First-principles data

When gaseous MnOBr2 (name: dibromooxomanganese) is calculated with G0W0@ωB97X-D3(BJ)//ωB97X-D3(BJ) (remark: not checked against measurements), the binding energy of occupied level 13, counted from the highest, with levels of like energy grouped is 13.7 eV, the binding energy of occupied level 14, counted from the highest, with levels of like energy grouped is 14.2 eV, the binding energy of occupied level 15, counted from the highest, with levels of like energy grouped is 14.4 eV, the binding energy of occupied level 16, counted from the highest, with levels of like energy grouped is 14.6 eV, the binding energy of occupied level 17, counted from the highest, with levels of like energy grouped is 14.9 eV and the binding energy of occupied level 18, counted from the highest, with levels of like energy grouped is 15.1 eV.
We ran r2SCAN+rVV10//rev-vdW-DF2 on the elementary step Ni(CH2CHCH2)2* → Ni(CH2CHCH2)(CH2CHCH)* + H* on the Si termination of NiSi2(111) at 7.8 nm⁻² Cl precoverage (1.15 nm² surface supercell) (remark: the same calculation in rev-vdW-DF2 missed its lab check on clean surfaces' barriers; it may split as it lands; the surface itself rearranges; the layer rearranges into a higher form than its reference, and a lower one may exist) and found that its E_TS − E_IS, with the adsorbed reactant as initial state is 2.24 eV.
We ran rev-vdW-DF2 on the band of the rock of CH3 bonded to C (the lower in wavenumber of 2 such; 4 modes per cell) at the reacting site after the step O-H* + Ru(EtCp)(dmpd) → O-Ru(dmpd)* + EtCpH (dmpd = 2,4-dimethylpentadienyl) on (101) surface of α-cristobalite SiO2 with 4.9 Q³ silanols/nm² (1.6 nm² supercell) (remark: such values missed their lab check in r2SCAN+rVV10; the product may have lower forms) and found that its intensity-weighted mean harmonic frequency is 1010 cm^-1.
When gaseous NbFCl (name: chlorofluoroniobium) is calculated with binary-encounter-Bethe (BEB) theory on G0W0 levels//ωB97X-D3(BJ) (remark: not checked against measurements), the total electron-impact ionization cross section at the peak is 9.89 Å² and the electron energy at the ionization cross section maximum is 74 eV.
We ran rev-vdW-DF2 on Al-terminated Al3Ti(110) with subsurface interstitial N (weakest-bound N at 5.7 atoms/nm² (4/cell), most stable subsurface site at depth ≤ 2.15 Å, others still adsorbed) and found that its N height above the topmost atoms of the clean surface is -0.82 Å, its minimum N–Al interatomic distance is 1.88 Å, its minimum N–Ti interatomic distance is 1.89 Å, its distance from N to its nearest N neighbor in the adlayer is 2.88 Å and its AIM atomic charge q_N is -2.12 e.
We ran PBEsol ΔSCF on r2SCAN geometries on Zr on Hf's site next to interstitial Li in monoclinic HfO2 in P21/c (charge +1, atom: Li with 5 O at 1.81 to 2.17 Å and 3 Hf at 2.43 to 2.84 Å, part of the defect) (remark: such values missed their lab check, which had only other elements) and found that its Li 1s core-level binding energy shift relative to substitutional Li on the Hf site in charge state -3 is 1.07 eV.
When the reaction Si-O + H2 → Si-H + H-O of one molecule with one Si-O bond in amorphous-phase Zn2SiO4 (reaction at the bond whose TS lies lowest of those examined) is calculated with r2SCAN+rVV10 (remark: barely checked against measurements; a learned potential made the glass; probably about 0.2 eV too low, to judge by coupled cluster on molecules; the search is unsure in glasses with a metal; reducing the cations instead may be far more favourable; a higher saddle may lie on the way; includes the molecule's move from another atom, where it may react more easily), the reaction barrier measured from the molecule's most stable state beside the bond is 1.19 eV.
When a Cl atom (bonded to Cl) of intact adsorbed Cl2 on amorphous Al2O3 with 7.2 F per nm² (coverage 0.90 per nm²) is calculated with r2SCAN on r2SCAN+rVV10 geometries (remark: one small patch, and a learned potential made the glass; the surface is metastable, as it has a lower form), the Bader charge on Cl in the ground state is 0.11 e.
When an O atom (bonded to 1 In, 1 Ga and 1 Zn at 1.85 to 2.10 Å) (the higher in coupling of 2 such) in amorphous In-Ga-Zn-O (In:Ga:Zn = 1:1:2) (undefected host, quenched structure no. 7) is calculated with r2SCAN with semicore states (remark: such values missed their lab check; a learned potential made the glass), the NQCC C_Q for ¹⁷O is 5.39 MHz.
When the gas-phase protolysis WO(CH3O)3Cl + CH3OH → WO(CH3O)4 + HCl is calculated with ωB97X-D3(BJ), the distance between the W and Cl atoms of the reacting bond in the first reactant is 2.37 Å, the Mayer bond order (MBO) of the reactive W–Cl bond in the first reactant is 0.91, the Hirshfeld partial charge on the W atom of the first reactant is 0.83 e, the R_H–O (reacting bond in reactant 2) is 0.96 Å and the H–O Mayer bond order in the second reactant (reacting bond) is 0.98.
When an F atom (bonded to Ti, and to Ru of the surface; F-Ti 1.91 Å, F-surface Ru 2.13 Å) of intact adsorbed TiF4 on bare Ru(0001) (coverage 0.99 per nm²) is calculated with PBEsol ΔSCF on r2SCAN+rVV10 geometries (remark: not checked against measurements), the F 1s binding energy shift relative to F bonded to Ti in gas-phase TiF4 (work function of the adsorbate-free surface added) is -3.49 eV.
When a shorted capacitor of polar (Pca21) HfO2 (001) between Ti-ended TiN(111) electrodes (8 cation planes thick, rock-salt TiN strained to fit the film, abrupt single-domain model, polarization counted from cubic fluorite, with 1/2 O removed and 1/2 F added for each outermost cation at its top interface, polarized away from the top interface) is calculated with RPBE on r2SCAN+rVV10 geometries (remark: not checked against measurements; includes any change in the interface's reconstruction), the energy change from the stoichiometric interface (relative to O2 and F2 at 0 K, uncorrected) is 0.81 eV per O replaced.